First-principles data

With PBEsol+DMFT at 1200 K, we obtain for monoclinic KMo2(PO4)3 in #5 (double counting: following, kelvin: 1200) a magnetic ions' share of the states at the poorer edge of the gap by DMFT, taken as 0 if there is no gap or a wide band sets it of 77 %.
Calculations on Fe2HfAl in Fm-3m (double counting: fixed, kelvin: 600) with r²SCAN+DMFT at 600 K with a fixed double counting yield a magnetic ions' share of the states at the poorer edge of the gap by DMFT, taken as 0 if there is no gap or a wide band sets it of 0.00 %.
Calculations on Fe2Co2GaTe in P-6 (double counting: fixed, kelvin: 600) with r²SCAN+DMFT at 600 K with a fixed double counting yield a magnetic ions' share of the states at the poorer edge of the gap by DMFT, taken as 0 if there is no gap or a wide band sets it of 0.00 %.
Calculations on cubic Co2TiSi in #225 (double counting: fixed, kelvin: 600) with r²SCAN+DMFT at 600 K with a fixed double counting yield a magnetic ions' share of the states at the poorer edge of the gap by DMFT, taken as 0 if there is no gap or a wide band sets it of 0.00 %.
Calculations on ScMnP in Pnma (double counting: fixed, kelvin: 600) with r²SCAN+DMFT at 600 K with a fixed double counting yield a magnetic ions' share of the states at the poorer edge of the gap by DMFT, taken as 0 if there is no gap or a wide band sets it of 0.00 %.
With r²SCAN+DMFT at 600 K with a fixed double counting, we obtain for cubic Ni6IrCu in #225 (double counting: fixed, kelvin: 600) a magnetic ions' share of the states at the poorer edge of the gap by DMFT, taken as 0 if there is no gap or a wide band sets it of 0.00 %.
Calculations on tetragonal Sr2LaV2O7 in #139 (double counting: following, kelvin: 600) with r²SCAN+DMFT at 600 K yield a magnetic ions' share of the states at the poorer edge of the gap by DMFT, taken as 0 if there is no gap or a wide band sets it of 0.00 %.
Calculations on orthorhombic SmMnO3 (double counting: following, kelvin: 600) with PBEsol+DMFT at 600 K (remark: 4f levels left out) yield a magnetic ions' share of the states at the poorer edge of the gap by DMFT, taken as 0 if there is no gap or a wide band sets it of 65 %.